Calculated properties

- C4H6ON2S2 (P-1): r²SCAN+rVV10 net spin moment 0.00 Bohr magnetons per atom
- Ca3HfO32V12 (C2/m): DFT-HSE06 calculated E_g 1.67 eV
- As6BaPt4 (C2/c), hydrogen interstitial defect (H_i): r²SCAN, against HSE06's band edges donor level below the CBM 0.03 eV, depth ΔE of the deepest defect level from the closer of E_c and E_v 0.03 eV, formation energy of H_i⁺ at the VBM 1.11 eV
- InNb5 (C2/m): DFT-r2SCAN mass per unit volume 8.64 g/cm³, ΔE vs. competing phases 71 meV atom⁻¹, cohesion energy 5.75 eV per atom, electronic DOS g(E_F) 0.99 per eV per atom
- wurtzite lithium bromide (P63mc): HSE06+D3 formation enthalpy -1.72 eV per atom; vs measured: LiBr (NaCl type, Fm-3m): formation enthalpy -83.9 kcal/mol (298 K)
- Ta3W5 (Im-3m): DFT-r2SCAN atomic volume 16.5 Å3/atom
- Ni6TaW (Pmm2): DFT-r2SCAN mass per unit volume 12.64 g/cm³, ΔE vs. competing phases -2 meV atom⁻¹, cohesion energy 5.69 eV per atom, electronic DOS g(E_F) 0.56 per eV per atom
- AgZn2GaSe4 (I-42m): derived from a search for surface states (r²SCAN+rVV10) (remark: may differ on a face or cut of like energy) surface band gap as a percentage of the bulk gap at the semi-local level 100 %
- As3GeNa5 (P21/c): DFT-r2SCAN bulk modulus B_0 29 GPa
- Al2Pt5Zn (Cmmm): DFT-r2SCAN mass per unit volume 15.71 g/cm³, ΔE vs. competing phases 4 meV atom⁻¹, cohesion energy 5.45 eV per atom, electronic DOS g(E_F) 0.14 per eV per atom
- K2Gd2Sb2Se9 (C2/m): r²SCAN+rVV10 bulk modulus B_0 32 GPa
- (100)-oriented CdIn2S2Se2 surface (F-43m): DFT-r2SCAN (remark: may be polar) E_surf 0.50 J m-2